Crystal & Space group & Method & Remark & Result \\
\hline
film of rutile RuO2(110) on tetragonal MgF2(110) & - & r²SCAN+rVV10 with HSE06 band edges & this method failed a lab check: a barrier's change between two metals on one substrate & electron barrier 4.76 eV; hole barrier 4.87 eV \\
Cd0.125Mg0.875Se0.1875Te0.8125–CdSeTe (56.25% Te) heterointerface, (001) orientation, at the in-plane lattice constant of MgSe0.1875Te0.8125 & - & HSE06+SOC & - & electron barrier from the first layer into the second -1.10 eV; hole barrier from the first layer into the second -0.400 eV; computed first layer's gap 2.66 eV; computed second layer's gap 1.16 eV \\
film of face-centered cubic Ag(111) on rhombohedral RbLuSe2(10-14) & - & r²SCAN+rVV10 with HSE06 band edges & this method failed a lab check: a barrier's change between two metals on one substrate & electron barrier 0.872 eV; hole barrier 1.78 eV \\
tetragonal BaZrN2(001) on tetragonal AgIn5Se8(001) & - & r²SCAN+rVV10 with HSE06 band edges & - & valence offset (film less substrate) 1.27 eV; conduction offset (film less substrate) 2.07 eV \\
orthorhombic Ag3PSe4(010) on tetragonal CuInSe2(101) & - & r²SCAN+rVV10 with HSE06 band edges & - & valence offset (film less substrate) -0.343 eV; conduction offset (film less substrate) 0.243 eV \\
CdZnTe2(110) with a Pt overlayer & - & r²SCAN with HSE06 band edges & this method failed a lab check: a barrier's change between two contacts on one III–V crystal; this method failed a lab check: a barrier's change between two nitrides or other such compounds on Si or Ge & electron barrier 0.806 eV; hole barrier 0.671 eV \\
lithium hexafluorohafnate (Li2HfF6) & P-31m, no. 162 & r²SCAN & - & density 5.21 g/cm³; energy above competing phases -15 meV/atom; cohesive energy 5.36 eV/atom \\
scheelite-type CaZnF4(112) on hexagonal CdS(11-20) & - & r²SCAN+rVV10 with HSE06 band edges & - & valence offset (film less substrate) -3.35 eV; conduction offset (film less substrate) 2.29 eV \\
orthorhombic Cu3Sn(001)/tetragonal Ba2ZrO4(001) & - & r²SCAN+rVV10 & - & shortest distance across 2.16 Å; interface dipole 3.23 eV \\
Fd-3m C(100) on Fm-3m PbTe(100) & - & r²SCAN+rVV10 & - & work of separation 1.29 J/m²; shortest distance across 2.07 Å \\
Cu(110) contact to single-layer WSi2N4 & - & r²SCAN+rVV10 with HSE06 band edges & this method failed a lab check: a barrier's change between two contacts, against spectra & electron barrier 0.442 eV; hole barrier 2.25 eV \\
monolayer HfSe2 on graphite & - & r²SCAN+rVV10 with HSE06 band edges & this method failed a lab check: a barrier's change between two contacts, against spectra & electron barrier 0.217 eV; hole barrier 0.919 eV \\
AlSb–InPSb (68.75% Sb) heterointerface, (001) orientation, at the in-plane lattice constant of InAs0.5625Sb0.4375 & - & HSE06+SOC & - & hole barrier from the first layer into the second -0.250 eV; computed first layer's gap 1.32 eV \\
rhombohedral BaTiO3(11-20) on cubic GaP(110) & - & r²SCAN+rVV10 with HSE06 band edges & - & valence offset (film less substrate) -3.33 eV; conduction offset (film less substrate) -1.87 eV \\
R-3 NaBiO3(0001) on P42/mnm SnO2(101) & - & r²SCAN+rVV10 & - & work of separation 0.498 J/m²; shortest distance across 2.26 Å; interface dipole -1.16 eV \\
fcc Au(111)/orthorhombic MgB4(100) & - & r²SCAN+rVV10 & - & shortest distance across 2.31 Å; interface dipole 1.19 eV \\
Ag(001) on Mg-ended KMgF3(001) (cubic perovskite structure) & - & r²SCAN+rVV10 & - & spacing 2.71 Å \\
Bi(0001) contact to single-layer PdS2 & - & r²SCAN+rVV10 with HSE06 band edges & this method failed a lab check: a barrier's change between two contacts, against spectra & electron barrier 0.412 eV; hole barrier 1.83 eV \\
tetragonal Hf3Si2(100)/fcc Cu(100) & - & r²SCAN+rVV10 & - & work of separation 3.44 J/m²; shortest distance across 2.38 Å; contact potential -1.18 eV \\
orthorhombic ScAlN2(100) [wurtzite (11-20)] on tetragonal LuVO4(110) & - & r²SCAN+rVV10 with HSE06 band edges & - & valence offset (film less substrate) 2.43 eV; conduction offset (film less substrate) 2.22 eV \\
bcc Li(111)/hexagonal Zr(0001) & - & r²SCAN+rVV10 & - & work of separation 1.79 J/m²; shortest distance across 2.98 Å; contact potential -1.47 eV \\
vertical SnO/In2Se3-oct heterostructure of monolayers & - & HSE06 with r²SCAN's spin-orbit shift & - & computed lower sheet's gap 1.50 eV; computed upper sheet's gap 3.96 eV \\
film of CrB-type TaB(111) on α-GaGeTe(0001) & - & r²SCAN+rVV10 with HSE06 band edges & this method failed a lab check: a barrier's change between two metals on one substrate & electron barrier 0.186 eV; hole barrier 0.618 eV \\
β-Mg2Si(110)/rhombohedral RbNdO2(10-14) & - & r²SCAN+rVV10 & - & work of separation 0.839 J/m²; shortest distance across 1.96 Å; interface dipole 2.74 eV \\